dimolybdenum nitride in I41/amd, #141, freestanding 1.19 nm thick membrane with (001) surface orientation, made, 18-layer slab
functional: r2SCAN
remark: this method missed its lab check on elements' work functions
work function: 3.57 eV

substrate-free ZrO2 film 5 cation layers thick, cut parallel to the (100) plane of the tetragonal P42/nmc crystal, indices based on a 3.6 × 3.6 × 5.2 Å unit cell, bare surfaces
functional: r2SCAN+rVV10
remark: not checked against measurements; it may have no barrier to the lower form; only metastable
surface energy (mean of both faces): 1.85 J/m2
energy relative to the bulk monoclinic (P21/c) phase: 924.5 meV per cation
energy above the lowest structure found for this film: 54 meV per cation
magnitude of the difference between its faces' vacuum levels: 0.00 eV

amorphous phase of HfSiO4, reaction Si-O + H2S → Si-SH + H-O of one molecule with one Si-O bond, selected Si–O bond, r = 1.61 Å, low TS and product energy, Si (attacked) bound to 4 O, O (leaving) bound to 1 Si and 1 Hf at 137° to the bond
functional: PBE0-D3(BJ) on r2SCAN+rVV10 geometries
remark: a learned potential made the glass; the attacked bond doesn't fully break
computed gap of the cell at Γ (in the product): 5.59 eV

amorphous ternary oxide containing indium and zinc in a mole ratio of 1 to 5, O atom (bonded to 4 Zn; 3.59 Å from the defect) at interstitial H (charge +1; as a hydroxyl; nearest metals Zn at 2.4 Å, Zn at 2.4 Å, Zn at 2.5 Å, Zn at 2.6 Å and Zn at 2.7 Å)
functional: HSE06 on r2SCAN geometries
remark: such values missed their lab check; a learned potential made the glass; includes a lasting rearrangement of the glass; the sign means little, as η is near 1
quadrupole coupling C_Q of ¹⁷O: -1.66 MHz

HfO2 (Pbcn, SG 60) with lanthanum at 6.25% of cation sites, charge neutrality being kept by oxygen vacancies at 1.56% of oxygen sites, lattice-matched to the polar phase's (001) plane under -2% biaxial strain, own minimum-energy orientation, cation disorder from a single Hf30La2O63 SQS
functional: r2SCAN
remark: not checked against measurements
energy relative to the polar Pca21 film: 4.6 meV per formula unit

the reaction CH3OH* → CH3O* + H* on Ru(10-15) precovered with 1.8 acac per nm², 1.69 nm² cell, acac: acetylacetonate
functional: rev-vdW-DF2
remark: the barrier may be too high, as the path starts above the reactants' lowest state
O-H distance in the transition state (breaking bond): 1.38 Å
magnitude of the transition state's imaginary frequency (rigid slab): 1053 cm-1
net Bader charge on the adsorbate in the transition state: -0.33 e
zero-point correction to the forward barrier: -0.23 eV

cubic yttrium(III) oxide, Ge replacing Y neighboring the H interstitial, charge +1, spin 1/2, on the Y site with 6 O at a mean 2.28 Å, about C1 symmetry, nucleus: O with 3 Y at 2.23 to 2.25 Å, 2.59 Å from the atom with the most spin
functional: PBEsol on HSE06 geometries
remark: this charge is never the stable one
isotropic ¹⁷O hyperfine coupling a: -30.9 MHz
axial ¹⁷O hyperfine coupling b (A∥ = a + 2b): -12.4 MHz
quadrupole coupling eQVzz/h of ¹⁷O: -1.48 MHz
net spin on the atom (in its Voronoi cell): 0.088 electrons

amorphous ternary oxide containing indium and gallium in a mole ratio of 1 to 5, O atom (bonded to 3 Ga; 3.98 Å from the defect) at interstitial H (charge +1; as a hydroxyl; nearest metals Ga at 2.4 Å, Ga at 2.5 Å, In at 2.5 Å, Ga at 2.7 Å and Ga at 3.3 Å)
functional: r2SCAN
remark: not checked against measurements; a learned potential made the glass; without the cell's charged background, about 0.2 eV higher per unit of positive charge; with the core hole its sign may differ
initial-state O 1s binding-energy shift (relative to its element's mean in the defect-free film): 0.24 eV
initial-state O 1s binding-energy shift (relative to the same atom without the defect): 0.16 eV

Hf0.5Zr0.5O2 (polar orthorhombic, No. 29) doped with Sc on 6.25% of cation sites and Cl on 3.12% of anion sites, fully relaxed, one Hf15Zr15Sc2O62Cl2 special quasirandom structure (SQS), single-domain, x_1 along the long axis and x_3 along P, with P referenced to fluorite
functional: LDA
remark: not checked against measurements
piezoelectric constant e33: -1.73 C/m²
piezoelectric constant e31: -1.30 C/m²
piezoelectric constant e32: -1.55 C/m²
piezoelectric constant e15: -0.21 C/m²
piezoelectric constant e24: 0.65 C/m²

Si0.5Ge0.5(100)-(2×1), with one Cl on each dimer atom, one impact of a neutral 50 eV Kr atom, incident along the normal, on a line that passes 0.53 Å from Cl 2.0 Å above the top and 1.22 Å from Ge at the top, slab at 0 K
functional: r2SCAN molecular dynamics
remark: one trajectory, not a mean
closest approach of the projectile to any Cl atom: 1.61 Å
closest approach of the projectile to any Ge atom: 2.80 Å
closest approach of the projectile to any Si atom: 2.23 Å
greatest recoil energy of any of the slab's Si atoms: 13.07 eV
greatest recoil energy of any of the slab's Ge atoms: 27.21 eV
greatest recoil energy of any of the slab's Cl atoms: 13.70 eV

gas-phase reaction CoCp2 + SiF(OSiH3)3 → CoCpF + Si(OSiH3)3(cyclo[CHCHCHCHCH]), second reactant: a molecular model of a fluoride; surface modeled: silica
functional: PBE0-D3(BJ)//ωB97X-D3(BJ)
remark: not checked against measurements
reaction enthalpy at 298 K: 168.0 kJ/mol

wurtzite GaN in P63mc, Cd on Ga's site next to Mn on Ga's site, charge +1, spin 1, about Cs symmetry, nucleus: Cd with 4 N at 2.15 to 2.28 Å, part of the defect, 3.24 Å from the atom with the most spin
functional: DD-PBE0 on HSE06 geometries
remark: the isotropic part lacks core polarization
isotropic ¹¹¹Cd hyperfine coupling a: -24.8 MHz
axial ¹¹¹Cd hyperfine coupling b (A∥ = a + 2b): -1.73 MHz

the reaction SiBr2I* → SiBrI* + Br* on Si/Ti-terminated C54-TiSi2(131) (axes a < b < c)
functional: harmonic transition-state theory on rev-vdW-DF2
remark: this method missed its lab check on barriers
log10 of the forward rate constant in s⁻¹ (200 °C): 11.1
log10 of the forward rate constant in s⁻¹ (300 °C): 11.3
log10 of the forward rate constant in s⁻¹ (400 °C): 11.5

bare CoSi2(111), ending in a Si-Co-Si trilayer, C atom (bonded to 3 H and N; one of 2 alike) of intact adsorbed SiH3(NMe2), coverage 0.91 per nm²
functional: PBEsol ΔSCF on r2SCAN+rVV10 geometries
remark: its lab check passed, but had no case like this; at best metastable, as a reacted form is lower
core-level C 1s binding energy (from the Fermi level, calibrated to one measured line): 285.74 eV

reaction Mo(CH2CHCH2)Cp(CO)2* + O* → Mo(CH2CHCH2)(CO)2* + cyclo[CH(O)CHCHCHCH]* on Mo(111)
functional: rev-vdW-DF2
remark: this method missed its lab check; the barrier may be far too high, as the path may not begin at the reactant's lowest pose; only an estimate, as no saddle converged
activation barrier from the separately adsorbed reactants: 1.95 eV

periclase (magnesia), Ga replacing Mg neighboring a missing O atom, charge 0, spin 1/2, about C4v symmetry, nucleus: O with 6 Mg at 2.10 to 2.11 Å, 4.51 Å from the atom with the most spin, mean of 4 alike
functional: r2SCAN on HSE06 geometries
remark: the sign means little, as η is near 1
quadrupole coupling eQVzz/h of ¹⁷O: -0.20 MHz